crystal	space group	method	result	expt.
zinc-blende MnSe	F-43m	r²SCAN	K/μ 3.49; longitudinal sound velocity 4.01 km/s; shear wave velocity 1.83 km/s; average elastic wave velocity vm 2.06 km/s; Debye temperature (ΘD) 210 K; minimum lattice thermal conductivity 0.50 W/(m·K)	MnSe (cubic, Fm-3m): Debye temperature 360 K
Rb3DyTm2Te6	C2/m	r²SCAN+rVV10	electron effective mass along the a axis 0.41 m₀; me*[010] 0.41 m₀; effective mass of electrons along the ab-plane normal 0.71 m₀	-
Ca3TiNb3N8	R-3m	r²SCAN	average partial charge on calcium by Bader partitioning 1.43 e; average partial charge on titanium by Bader partitioning 2.03 e; average partial charge on niobium by Bader partitioning 2.35 e; average partial charge on nitrogen by Bader partitioning -1.67 e	-
WPd2Au	R-3m	r²SCAN	distance between the nearest tungsten and palladium atoms 2.73 Å; NN Au–Au separation 2.81 Å	-